Ti3Rh4Au (R-3m, rhombohedral), neutral Rh monovacancy (V_Rh) (14-fold site), 32-atom cell, μ_i = μ_i(pure element); GGA-PBEsol; formation energy E_f 2.12 eV
MgCo6SbAs3 (P-6m2, hexagonal), neutral Sb-on-Co antisite (Sb_Co) (4-fold site), 33-atom cell, μ_i = μ_i(pure element); r2SCAN meta-GGA; formation energy E_f 3.52 eV
Si4CGe3 (P-4m2, tetragonal), neutral Ge monovacancy (V_Ge) (site 1 of 2), 64-atom cell, μ_i = μ_i(pure element); LAK (remark: doubtful: it includes the strain energy of another functional's geometry); formation energy E_f 1.76 eV
Mg2Sc2Pd (I4/mmm), neutral Pd-on-Sc antisite, 25-atom cell, from the pure elements; rMS-RPBEl (remark: doubtful: it includes the strain energy of another functional's geometry); formation energy E_f -0.68 eV
SnGe3Si10 (Cm), neutral Ge vacancy (site 3 of 3), 28-atom cell, from the pure elements; HSE06 hybrid DFT (remark: doubtful: it includes the strain energy of another functional's geometry); formation energy E_f 3.59 eV
Au4In2Sb (P21/m, monoclinic), neutral Au monovacancy (V_Au) (10-fold site), 28-atom cell, μ_i = μ_i(pure element); SevenNet-l3i5 (machine-learned potential); formation energy E_f 0.44 eV
CuInW2O8 (P2, monoclinic), neutral W monovacancy (V_W) (site 2 of 2), 24-atom cell, μ_i = μ_i(pure element); HSE06 hybrid DFT; formation energy E_f 13.80 eV
ordered Cd0.2Zn0.8Se0.2Te0.8 (Cm, monoclinic), neutral Zn monovacancy (V_Zn) (site 1 of 4), 30-atom cell, μ_i = μ_i(pure element); GGA-PBEsol; formation energy E_f 2.23 eV
Zr2PtGe2 (P4/mbm), neutral Pt-on-Ge antisite, 30-atom cell, from the pure elements; PET-OMAD-S (machine-learned potential); formation energy E_f -0.16 eV
Zr2Ta2MoC5 (C2/m, monoclinic), neutral C monovacancy (V_C) (next to 6 Ta), 30-atom cell, μ_i = μ_i(pure element); MACE-MPA-0 (machine-learned potential); formation energy E_f 0.52 eV
ZnInNO (Pca21, orthorhombic), neutral In monovacancy (V_In), 32-atom cell, μ_i = μ_i(pure element); r²SCAN+D3(BJ); formation energy E_f 6.19 eV
YScRuAg (P4mm, tetragonal), neutral native Y interstitial (Y_i), 32-atom cell, μ_i = μ_i(pure element); PET-OMat-S (machine-learned potential); formation energy E_f 4.50 eV
Cd5ZnSe5Te (P3, trigonal), neutral Te-on-Cd antisite (Te_Cd) (site 3 of 3), 36-atom cell, μ_i = μ_i(pure element); MACE-MPA-0+D3(BJ) (machine-learned potential); formation energy E_f 2.56 eV
HfSn3S4Se4 (P3m1, trigonal), neutral Hf-on-Sn antisite (Hf_Sn) (site 1 of 3), 36-atom cell, μ_i = μ_i(pure element); r²SCAN+D3(BJ); formation energy E_f -3.18 eV
K2NbRuO6 (Fm-3m, cubic), neutral Nb monovacancy (V_Nb), 40-atom cell, μ_i = μ_i(pure element); PET-MAD-S 1.6 (machine-learned potential); formation energy E_f 10.49 eV
Mg14YSn (P-6m2, hexagonal), neutral Mg monovacancy (V_Mg) (next to 10 Mg and 2 Y), 32-atom cell, μ_i = μ_i(pure element); PET-OMAD-S (machine-learned potential); formation energy E_f 1.06 eV
NbW3Se5Te3 (P3m1, trigonal), neutral interstitial Li (Li_i), 36-atom cell, μ_i = μ_i(pure element); rVV10 (remark: doubtful: the cell isn't fully relaxed); formation energy E_f -0.64 eV
MgZnSiO4 (C2/m, monoclinic), neutral Si monovacancy (V_Si), 28-atom cell, μ_i = μ_i(pure element); r²SCAN+D3(BJ); formation energy E_f 13.72 eV
CdZn2S3 (R3m, rhombohedral), neutral native S interstitial (S_i), 24-atom cell, μ_i = μ_i(pure element); r²SCAN+D3(BJ)-ATM; formation energy E_f 1.76 eV
CuSbF6 (R-3, rhombohedral), neutral native F interstitial (F_i), 32-atom cell, μ_i = μ_i(pure element); r2SCAN meta-GGA; formation energy E_f -2.15 eV
ordered In0.625Al0.375As (Pm, monoclinic), neutral In-on-As antisite (In_As) (site 3 of 8), 32-atom cell, μ_i = μ_i(pure element); DFT-LDA (remark: doubtful: it includes the strain energy of another functional's geometry); formation energy E_f 2.23 eV
ZnBi2F12, neutral F monovacancy (V_F) (site 3 of 6) in a sheet, 30-atom cell, μ_i = μ_i(pure element); SevenNet-0+D3(BJ) (machine-learned potential); formation energy E_f 1.45 eV
ordered Hg0.5Cd0.5S0.5Te0.5 (R3m, rhombohedral), neutral Cd-on-Hg antisite (Cd_Hg), 28-atom cell, μ_i = μ_i(pure element); AM05 (remark: doubtful: it includes the strain energy of another functional's geometry); formation energy E_f -0.73 eV
La8AsTe4S3 (R-3m, rhombohedral), neutral La monovacancy (V_La) (next to 1 As, 2 S and 3 Te), 32-atom cell, μ_i = μ_i(pure element); vdW-DF3-opt2 (remark: doubtful: it includes the strain energy of another functional's geometry); formation energy E_f 2.78 eV
Au12Ag3Cu (P4/mmm), neutral Au vacancy (site 4 of 5), 32-atom cell, from the pure elements; MACE-MPA-0 (machine-learned potential); formation energy E_f 0.59 eV
NaYP2S6 (P-1, triclinic), neutral P monovacancy (V_P) (site 1 of 2), 40-atom cell, μ_i = μ_i(pure element); r²SCAN+D3(BJ)-ATM (remark: doubtful: it includes the strain energy of another functional's geometry); formation energy E_f 3.53 eV
ordered AlP0.8As0.2 (Cm, monoclinic), neutral P monovacancy (V_P) (site 3 of 4), 50-atom cell, μ_i = μ_i(pure element); PET-OMat-S (machine-learned potential); formation energy E_f 3.86 eV
InGa2P2Sb (Cm, monoclinic), neutral Ga monovacancy (V_Ga) (next to 2 P and 2 Sb), 36-atom cell, μ_i = μ_i(pure element); vdW-DF-cx (remark: doubtful: it includes the strain energy of another functional's geometry); formation energy E_f 2.27 eV
Pt5Cu4 (P1, triclinic), neutral Cu monovacancy (V_Cu) (site 2 of 4), supercell of 36 atoms, under platinum-rich conditions; HSE06 hybrid DFT (remark: doubtful: it includes the strain energy of another functional's geometry); formation energy E_f 1.08 eV
BC8 Si, neutral interstitial H (H_i), 32-atom cell, μ_i = μ_i(pure element); GGA-PBEsol; formation energy E_f 0.47 eV
Y2Pt3PdGa2 (P3m1, trigonal), neutral Y monovacancy (V_Y) (next to 6 Ga, 1 Pd and 7 Pt), 32-atom cell, μ_i = μ_i(pure element); r2SCAN meta-GGA; formation energy E_f 4.64 eV
Ca2AuO2Br (R-3m, rhombohedral), neutral interstitial H (H_i), 24-atom cell, μ_i = μ_i(pure element); DFT-LDA (remark: doubtful: it includes the strain energy of another functional's geometry); formation energy E_f 0.74 eV